Computed values

When *Ti(NH3)Br3 → *Ti(NH2)Br3 + *H on the N/Ti-terminated TiN(100) facet is calculated with r2SCAN+rVV10//rev-vdW-DF2 (remark: the same calculation in rev-vdW-DF2 missed its lab check), the activation barrier from the adsorbed reactant is 0.58 eV.

When the N-for-O substitution in amorphous In-Zn oxide with 2 In to every 1 Zn (4-fold O site, pre-defect In–O distances 2.13/2.17/2.18/2.24 Å) is calculated with DFT (r2SCAN) (remark: a learned potential made the glass; not checked against measurements, and a related check on crystals missed; a single hole may be bound too weakly; one site in one model; in a larger cell the conduction band may take its electrons), the transition level below conduction band (0/-1) is 0.07 eV and the transition level above valence band (0/-1) is 0.64 eV.

When Cl-substituted rutile SnO2(110) (initially bare, 2.3 O/nm² replaced, 2 Cl per O) (simulation cell with a 1.29 nm² cross-section parallel to the surface) is calculated with r2SCAN+rVV10 (remark: sensitive to the slab's thickness), the shift of the vacuum level from the unmodified surface (against the potential deep in the slab) is 0.36 eV.

We ran PBEsol on rescaled r2SCAN geometries on a free-standing 1.24 nm thick (111) film of NiSi2 [Fm-3m] (12 atomic layers, both faces Si-terminated and cut 0.78 Å above the next Ni layer, with 8 O atoms/nm² adsorbed in an ordered layer on the top face, 300 K, current along [1-21]) (remark: not checked against measurements) and found that its ballistic conductance per width (Fermi level shifted by -0.2 eV) is 5.24 G₀/nm, its ballistic conductance per width (Fermi level shifted by -0.1 eV) is 6.41 G₀/nm, its ballistic conductance per width (Fermi level shifted by +0.1 eV) is 7.66 G₀/nm and its ballistic conductance per width (Fermi level shifted by +0.2 eV) is 7.56 G₀/nm.

We ran r2SCAN+rVV10 on F2 on hydroxyl-covered monoclinic HfO2 (-111) with μ1-OH, bridging OH and H2O densities of 2.3, 2.3 and 2.3 nm⁻², respectively (molecular adsorption, coverage 0.76 nm⁻²) (remark: at best metastable, as a reacted form is lower in r2SCAN+rVV10) and found that its deformation energy of the surface is 0.10 eV, its deformation energy of the adsorbate is 0.22 eV, its interaction energy of the deformed adsorbate and surface is -0.67 eV, its nonlocal dispersion term of the adsorption energy is -0.12 eV, its zero-point energy change on adsorption is 0.02 eV and its highest harmonic wavenumber of the adsorbate is 621 cm-1.

We ran ωB97X-D3(BJ) on gaseous NbOF2⁻ (singlet, anion of: difluorooxoniobium) and found that its zero-point energy is 0.166 eV.

When an isolated system of one neutral molybdenum atom and one neutral tin atom (lowest electronic state found, unrestricted calculation) is calculated with scalar-relativistic PBE0 (remark: unlike r2SCAN's), the net number of unpaired spins (0.4 Å apart) is 2.

We ran rev-vdW-DF2//r2SCAN+rVV10 on GaCl3 adsorbed on bare wurtzite ZnO(10-10) (coverage 0.75 per nm², intact) (remark: not checked against measurements; counts from the monomer, though the vapour can be largely dimers) and found that its adsorption energy (negative if bound) is -2.63 eV.

When sphalerite-type GaN with Ca and Si occupying 12.5% and 12.5% of the cation sublattice, respectively (zero external stress, random alloy modelled by one Ga36Ca6Si6N48 SQS) is calculated with r2SCAN+rVV10, the effective coordination number of N is 3.5 and the mean bond length of N is 1.919 Å.

When the coupled transfer of 2 e⁻ and 2 H⁺ to the [SbF(OH)5]⁻ anion in water to form [SbF(OH)3]⁻ plus 2 H2O is calculated with PBE0-D3(BJ)/SMD//B3LYP-D4 with 12 explicit outer waters (remark: the method's mean absolute error on like measurements is 0.19 V), the standard reduction potential vs SHE is 0.53 V.

We ran hybrid DFT (HSE06) on O-vacancy defect near the interface of an amorphous Al2O3 film on amorphous InGaZnO4 (0.4 Å into the amorphous Al2O3 from interface 2, total charge 0, reaction: the O vacancy + H2 → 2 H on its cations) (remark: one path at one site in one model; the H2 is bound to the site; not checked against measurements) and found that its energy of the transition state relative to the neutral site alone and H2 in the gas is 1.40 eV and its energy of the final state relative to the neutral site alone and H2 in the gas is 0.44 eV.

When a surface Si atom (bonded to 3 Si, and to Cl of the adsorbate; 0.3 Å below the adsorbate-free surface's top heavy atom) beside reacted SiH3Cl (split into SiH3 (on Si) and Cl (on Si)) on clean Si(100)-p(2×2) with buckled dimers (at a coverage of 0.85/nm²) is calculated with r2SCAN on r2SCAN+rVV10 geometries (remark: other products may be lower), the Bader charge of Si (ground state) is 0.66 e and the Bader charge of Si (with the core hole, counting its charge) is -0.51 e.